Computed values

We ran r2SCAN on r2SCAN+rVV10 geometries on a C atom (bonded to 3 H and Ga) of intact adsorbed GaMe3 on bare W(110) (coverage 0.88 per nm²) (remark: at best metastable, as a reacted form is lower) and found that its initial-state Bader charge of C (no core hole) is -0.43 e, its atoms-in-molecules (AIM) charge on C with the core vacancy present and its charge counted is -1.20 e and its Bader electrons gained by the adsorbate upon core-hole creation (overestimates the charge transfer) is 0.52.
When a C atom (bonded to 3 H and N; C-N 1.45 Å; one of 2 alike) of intact adsorbed Hf(NEtMe)4 on surface-fluorinated (1̄11)-oriented monoclinic HfO₂ (fluorine areal density 18.3 nm⁻²) (adsorbate coverage of 0.76 per nm²) is calculated with r2SCAN on r2SCAN+rVV10 geometries (remark: the surface is metastable, as it has a lower form; a bond of the surface opens), the initial-state Bader charge of C (no core hole) is 0.38 e, the atoms-in-molecules (AIM) charge on C with the core vacancy present and its charge counted is -0.76 e, the Bader electrons gained by the adsorbate upon core-hole creation (overestimates the charge transfer) is 0.09 and the range (max − min) of C 1s shifts over like atoms in the initial-state approximation is 0.40 eV.
We ran r2SCAN on r2SCAN+rVV10 geometries on a surface C atom (bonded to 3 H, and to C of the adsorbate; 1.3 Å below the adsorbate-free surface's top heavy atom) beside reacted C2H2 (turned into C3H5 (with CH3 from the slab, on Si)) on α-cristobalite SiO₂(101) surface with 2.4 OSi(CH3)3 and 2.4 OH groups per nm² (adsorbate coverage of 0.61 per nm²) (remark: one of several forms of this termination; other products may be lower) and found that its initial-state Bader charge of C (no core hole) is -0.02 e and its atoms-in-molecules (AIM) charge on C with the core vacancy present and its charge counted is -1.15 e.
When a C atom (in C2H6Al; bonded to 3 H and Al) of reacted AlHMe2 (split into C2H6Al (on Si and Ti) and H (on Si and Ti)) on clean C54-TiSi₂(001) (adsorbate coverage of 0.64 per nm²) is calculated with r2SCAN on r2SCAN+rVV10 geometries (remark: the thin slab distorts; the surface is metastable, as it has a lower form; other products may be lower), the initial-state Bader charge of C (no core hole) is -0.73 e, the atoms-in-molecules (AIM) charge on C with the core vacancy present and its charge counted is -1.36 e and the Bader electrons gained by the adsorbate upon core-hole creation (overestimates the charge transfer) is 0.43.